compound	space group	system	theory	remark	result
ordered Hf$_{0.5}$Zr$_{0.5}$O$_2$	Pc	Ga-Ga pair (Ga$_{\mathrm{Hf}}$–Ga$_{\mathrm{Hf}}$), polar orthorhombic phase, Hf and Zr in alternate (001) planes, charge -2, atom: Ga with 6 O at 1.92 to 2.26 Å, part of the defect	HSE06 ΔSCF on r2SCAN geometries	such values missed their lab check, which had only other elements	Ga 2p binding energy minus that of gallium substituting for hafnium in charge state -1 -0.45 eV
amorphous oxide with a metal composition of In:Ga:Zn = 3:2:1	-	Ga atom (neighbours O at 1.83, 1.83, 1.84 and 1.88 Å; nearest metal Ga at 2.91 Å), sample 3, generated by quenching, no defect introduced	HSE06 ΔSCF on r2SCAN geometries	not checked against measurements; a learned potential made the glass	Ga 2p XPS binding energy shift vs. the mean over Ga atoms in the defect-free film -0.04 eV